DFT results

HSE run on o-HfO2 (Pca21), aluminum–tantalum defect pair (Al_Hf–Ta_Hf) finished: complex binding energy (E_F = E_v + E_g/2, > 0 is attractive) = 0.41 eV, complex binding energy (neutral defects, > 0 is attractive) = 4.06 eV